Calculated properties

Q: What does HSE06 hybrid DFT give for Ca on Ga's site next to Sn on Ga's site in wurtzite GaN (P63mc) (charge +1, spin 1/2, about C1 symmetry, nucleus: Ga with 4 N at 1.92 to 1.96 Å, 1.96 Å from the atom with the most spin) (remark: the isotropic part lacks core polarization)?
A: The principal ⁶⁹Ga hyperfine value (smallest in size) is -93.5 MHz, the principal ⁶⁹Ga hyperfine value (middle in size) is -96.4 MHz and the principal ⁶⁹Ga hyperfine value (largest in size) is -98.5 MHz.

Q: What does HSE06 hybrid DFT give for a substitutional Au impurity at the Ga site in zinc-blende gallium arsenide (F-43m) (charge +1, spin 3/2, about C3v symmetry, nucleus: Ga with 4 As at 2.45 to 2.47 Å, 4.04 Å from the atom with the most spin, mean of 3 alike) (remark: the ground state is unsure; the isotropic part lacks core polarization)?
A: The principal ⁶⁹Ga hyperfine value (smallest in size) is -5.49 MHz, the principal ⁶⁹Ga hyperfine value (middle in size) is -11.1 MHz and the principal ⁶⁹Ga hyperfine value (largest in size) is -11.6 MHz.